DFT results

[GGA-PBEsol] rhombohedral AlNi₄Si₃ in R3, #146: net spin moment = 0.00 μB/atom
[anisotropic Eliashberg theory in r²SCAN] orthorhombic Nb₂LuB₄ in Immm, #71: anisotropic Migdal–Eliashberg critical temperature T_c calculated with r²SCAN = 0.0 K
[r²SCANh] orthorhombic indium(II) bromide in Pnna, #52: ε(0) = 14.8
[r²SCAN+rVV10] tetragonal GaBeCuSe₃ in I-42d, #122, temperature: 300: c-axis κ_lat at 300 K from first-principles Boltzmann transport (r²SCAN) = 8.61 W/(m K)
[r²SCAN+rVV10] Pt2GaSb in P-6m2: formation energy = -0.54 eV atom⁻¹
[Boltzmann transport at a constant relaxation time (r²SCAN's bands fitted to HSE06's, with spin-orbit coupling)] zinc orthosilicate phase III, temperature: 900, bands: hse06, doping: 19: thermopower at 900 K for 10¹⁹ cm⁻³ hole doping within the constant scattering time approximation = 615 uV/K, conductivity effective mass m*_c for 10¹⁹ cm⁻³ p-type doping at 900 K = 4.37 mₑ, hole Fermi-surface complexity factor (carrier density 10¹⁹ cm⁻³, T = 900 K) = 0.9, p-type PF_max (900 K, τ = 10 fs) = 29.8 μW/(cm K²), (S²σ)_max for hole doping along the highest-PF axis (CRTA, τ = 10 fs, T = 900 K) = 40.0 μW/(cm K²), best-to-worst-axis S²σ ratio at 900 K, at the hole concentration that maximizes the best-axis S²σ = 1.7
[r²SCAN+rVV10] orthorhombic dicobalt germanide in Pnma, #62: max. atomic moment = 1.19 μB, spontaneous magnetization = 0.58 T, magnitude of the spin polarisation of the Fermi-level density of states = 42 %, energy change from FM to the most stable non-FM ordering = 5 meV per magnetic atom
[r²SCAN] CdTi2O5 in Cmcm: ρ_calc = 4.81 g/cm^3, formation energy with respect to competing phases = 50 meV/atom, cohesive energy = 5.87 eV atom⁻¹
[r²SCAN] BaAlGeF in P4/nmm: bulk elastic modulus = 54 GPa
[HSE06+D3] rhombohedral hafnium(II) bromide in R3m, #160: calculated energy gap = 1.11 eV
[r²SCAN] rhombohedral ZrSc₈N₆ in R-3, #148: ρ × λ = 21.1 10⁻¹⁶ Ω m², resistivity–mean free path product along the most favorable axis = 15.5 10⁻¹⁶ Ω m², highest ρλ among the transport axes = 79.9 10⁻¹⁶ Ω m², current spin polarization (I_maj − I_min)/(I_maj + I_min) = 0.00 %
[anisotropic Eliashberg theory in r²SCAN] orthorhombic Al₄CoSr in Pmma, #51: anisotropic Migdal–Eliashberg critical temperature T_c calculated with r²SCAN = 0.0 K
[r²SCAN] orthorhombic FeCsSiO₄ in Pna2₁, #33: formation energy = -2.39 eV atom⁻¹
[r²SCAN] beta-trisilicon tetranitride: lowest optical phonon frequency = 185 1/cm, spectral width with ε′ < 0 between 770 and 1250 cm⁻¹ = 207.2 1/cm
[r²SCAN] tetragonal Ni₂YGe₃ in I4/mmm, #139: ρ_calc = 7.18 g/cm^3, formation energy with respect to competing phases = 12 meV/atom, cohesive energy = 4.76 eV atom⁻¹, total DOS at the Fermi energy = 0.48 per eV per atom
[vdW-DF-cx] monoclinic Hg₃SeS₂ in Cc, #9: formation energy = -0.13 eV atom⁻¹